DFT results

ZnO in the sodium chloride structure with Li occupying 4.17% of the cation positions and 2.08% of the O positions left vacant to balance the charge, σ = 0, single SQS configuration, Zn46Li2O47 / HSE06 on r2SCAN+rVV10 geometries (remark: not checked against measurements) / VBM position with the wurtzite VBM as zero, anion-aligned 0.06 eV / lowest unoccupied level relative to that of the wurtzite phase, aligned at the anions 0.02 eV
Li-Hf co-doped h-BN-like GaN (2.08% Li, 4.17% Hf of cation sites), constrained to be planar, σ = 0, single SQS configuration, Ga45Hf2LiN48 / HSE06 on r2SCAN+rVV10 geometries (remark: not checked against measurements) / VBM position with the wurtzite VBM as zero, anion-aligned 0.18 eV / lowest unoccupied level relative to that of the wurtzite phase, aligned at the anions -0.01 eV
NaCl-type AlN with Y substituting 25% of the cations, σ = 0, single SQS configuration, Al36Y12N48 / HSE06 on r2SCAN+rVV10 geometries (remark: not checked against measurements) / VBM position with the wurtzite VBM as zero, anion-aligned 0.35 eV / lowest unoccupied level relative to that of the wurtzite phase, aligned at the anions 0.08 eV
layered hexagonal (held flat) Al0.75Sc0.25N with C on 4.17% of the anion sites and O on 4.17% of the anion sites, stress-free, one quasi-random Al36Sc12C2N44O2 cell / HSE06 on r2SCAN+rVV10 geometries (remark: not checked against measurements) / VBM position with the wurtzite VBM as zero, anion-aligned 0.76 eV / lowest unoccupied level relative to that of the wurtzite phase, aligned at the anions -0.21 eV